With r²SCAN, we obtain for a Se dopant on a Te site (SeTe) in scandium iridium telluride Sc₆IrTe₂ [P31m, trigonal] (1 out of 12) an average DOS within approximately ±0.4 eV of the Fermi level of 0.865 states/eV per atom.
Calculations on Ga₂InB₂N₅ [P1, triclinic] with PET-OMat-S (machine-learned potential) yield a G_Hill of 127.4 GPa, a Young's modulus E in the Hill approximation of 315.8 GPa, a maximum zone-centre phonon frequency ω_max of the modelled cell of 977.9 cm-1, an E_mix (ref. InGa₄N₅ and InB₄N₅, both Cm) of 101.2 meV atom⁻¹, a ν_H of 0.239 and a v_L (polycrystal) of 7.927 km s⁻¹.